Simulation summary

[Meep, on r2SCAN] tetragonal Sr2Rh3Al10Si4 (space group #139): WGP extinction ratio at 365 nm = 31.3 dB, WGP transmittance at 365 nm = 66 %
[Meep, on r2SCAN] cubic SrPt3O4 (space group #223): WGP extinction ratio at 365 nm = 20.0 dB, WGP transmittance at 365 nm = 66 %
[Meep, on r2SCAN with the gap of HSE06] cubic TaPtGa (space group #216): WGP extinction ratio at 365 nm = 45.4 dB, WGP transmittance at 365 nm = 63 %
[Meep, on r2SCAN with the gap of HSE06] orthorhombic Ag3SnGe3SiP6 (space group #42): WGP extinction ratio at 365 nm = 67.5 dB, WGP transmittance at 365 nm = 57 %